First-principles data

crystal & symmetry & system & method & result \\
\hline
ScTlGeF6 & P312 & - & CAM-B3LYP & theoretical smallest direct gap 8.801 eV \\
hexagonal H1 S1 Y1 & No. 194 & under biaxial strain of -1% in the (11$\bar{2}$0) plane & SCAN0 & theoretical smallest direct gap 3.842 eV; energy difference ΔE with respect to the unstrained lattice 2.588 meV atom⁻¹; average in-plane stress (σ$_{xx}$ + σ$_{yy}$)/2 (tensile > 0) -2.333 GPa \\